First-principles data

bare Cu(110), MoCl5 adsorbed on a full inhibitor layer of (dimethylamino)trimethylsilane (bound by SiMe3(NMe2) → SiC5H14N* + ½ H2; 1.9 per nm²), less one molecule per cell,, 1.08 nm² cell by transition-state theory on rev-vdW-DF2//r2SCAN+rVV10 (remark: not checked against measurements; the inhibitors move aside, over an unknown barrier; with estimated vibrations) -> activation energy for molecular desorption from the Arrhenius equation at 400 °C 3.95 eV, log10 of the rate constant for non-dissociative desorption in s⁻¹ at 250 °C -19.7, log10 of the rate constant for non-dissociative desorption in s⁻¹ at 400 °C -11.3, log10 of the rate constant for non-dissociative desorption in s⁻¹ at 550 °C -5.9
TiN(100) (clean surface), (1,3-cyclohexadiene)(p-cymene)ruthenium adsorbed on a full inhibitor layer of bis(dimethylamino)dimethylsilane (bound by SiMe2(NMe2)2 → SiC4H12N* + C2H6N*; 1.1 per nm²), in-plane cell area 1.78 nm² by transition-state theory on optB88-vdW//r2SCAN+rVV10 (remark: not checked against measurements; with estimated vibrations) -> activation energy for molecular desorption from the Arrhenius equation at 250 °C 0.90 eV, log10 of the rate constant for non-dissociative desorption in s⁻¹ at 150 °C 8.1, log10 of the rate constant for non-dissociative desorption in s⁻¹ at 250 °C 10.2, log10 of the rate constant for non-dissociative desorption in s⁻¹ at 350 °C 11.6
methylated amorphous SiO2 (a model of SiOCH), with 2.8 Si-CH3 and 1.4 OH per nm², Si(NCO)4 adsorbed, 1.45 nm² cell by transition-state theory on ωB97M-V//r2SCAN+rVV10 (remark: not checked against measurements; one patch of a glass that a learned potential made; the slab may have a lower form) -> activation energy for molecular desorption from the Arrhenius equation at 250 °C 0.87 eV, log10 of the rate constant for non-dissociative desorption in s⁻¹ at 150 °C 9.1, log10 of the rate constant for non-dissociative desorption in s⁻¹ at 250 °C 11.1, log10 of the rate constant for non-dissociative desorption in s⁻¹ at 350 °C 12.4
hydroxylated monoclinic HfO2(-111), with 2.3 terminal OH and 2.3 bridging OH per nm², MoO2Cl2 adsorbed on a full inhibitor layer of butanethiol (bound by BuSH + OH* → C4H9S* + H2O; 3.8 per nm²), 1.31 nm² cell by transition-state theory on ωB97M-V//r2SCAN+rVV10 (remark: not checked against measurements; with estimated vibrations) -> activation energy for molecular desorption from the Arrhenius equation at 400 °C 1.09 eV, log10 of the rate constant for non-dissociative desorption in s⁻¹ at 250 °C 6.6, log10 of the rate constant for non-dissociative desorption in s⁻¹ at 400 °C 8.9, log10 of the rate constant for non-dissociative desorption in s⁻¹ at 550 °C 10.4
Ru(0001), with a quarter layer of O in hcp hollows (2×2), HfCl4 adsorbed on a full inhibitor layer of (dimethylamino)trimethylsilane (bound by SiMe3(NMe2) → SiC3H9* + C2H6N*; 1.1 per nm²), less one molecule per cell,, 1.76 nm² cell by transition-state theory on r2SCAN+rVV10 (remark: not checked against measurements; with estimated vibrations) -> activation energy for molecular desorption from the Arrhenius equation at 250 °C 2.96 eV, log10 of the prefactor of molecular desorption in s⁻¹ at 250 °C 17.3, log10 of the rate constant for non-dissociative desorption in s⁻¹ at 150 °C -18.0, log10 of the rate constant for non-dissociative desorption in s⁻¹ at 250 °C -11.2, log10 of the rate constant for non-dissociative desorption in s⁻¹ at 350 °C -6.7
bare tungsten(110), MoCl5 adsorbed on a full inhibitor layer of benzoic acid (bound by PhCOOH → C7H5O2* + ½ H2; 2.0 per nm²), less one molecule per cell,, in-plane cell area 1.48 nm² by transition-state theory on optB88-vdW//r2SCAN+rVV10 (remark: not checked against measurements; with estimated vibrations) -> activation energy for molecular desorption from the Arrhenius equation at 400 °C 6.15 eV, log10 of the rate constant for non-dissociative desorption in s⁻¹ at 250 °C -40.6, log10 of the rate constant for non-dissociative desorption in s⁻¹ at 400 °C -27.4, log10 of the rate constant for non-dissociative desorption in s⁻¹ at 550 °C -19.0
dimerized Si(100)-(2×1) slab bearing one NH2 per dimer along one side of the row and one H per dimer along the other, MoO2Cl2 adsorbed on a full inhibitor layer of butanethiol (bound by BuSH + NH2* → C4H9S* + NH3; 3.4 per nm²), less one molecule per cell,, in-plane cell area 1.18 nm² by transition-state theory on HSE06-D3(BJ)//r2SCAN+rVV10 (remark: not checked against measurements; with estimated vibrations) -> activation energy for molecular desorption from the Arrhenius equation at 400 °C 1.28 eV, log10 of the rate constant for non-dissociative desorption in s⁻¹ at 250 °C 3.8, log10 of the rate constant for non-dissociative desorption in s⁻¹ at 400 °C 6.6, log10 of the rate constant for non-dissociative desorption in s⁻¹ at 550 °C 8.3
Mo(110) surface covered by half a monolayer of oxygen on triply coordinated sites in a (2×1) pattern, HfCl4 adsorbed on a full inhibitor layer of (dimethylamino)trimethylsilane (bound by SiMe3(NMe2) → SiC3H9* + C2H6N*; 1.1 per nm²), less one molecule per cell,, in-plane cell area 1.82 nm² by transition-state theory on optB88-vdW//r2SCAN+rVV10 (remark: not checked against measurements; with estimated vibrations) -> activation energy for molecular desorption from the Arrhenius equation at 250 °C 2.22 eV, log10 of the rate constant for non-dissociative desorption in s⁻¹ at 150 °C -9.1, log10 of the rate constant for non-dissociative desorption in s⁻¹ at 250 °C -4.0, log10 of the rate constant for non-dissociative desorption in s⁻¹ at 350 °C -0.6